With DD-PBE0 on HSE06 geometries, we obtain for the P-H pair (P$_{Si}$–H$_{i}$) in 3C-SiC in F-43m, no. 216 (3C polytype, q = +1, S = 1/2, near-C3v symmetry) (remark: this charge is never the stable one) a combined contribution of all carbon atoms to the net spin magnetisation of 0.31 electrons, a combined contribution of all hydrogen atoms to the net spin magnetisation of 0.04 electrons, a combined contribution of all phosphorus atoms to the net spin magnetisation of 0.35 electrons and a combined contribution of all silicon atoms to the net spin magnetisation of 0.30 electrons.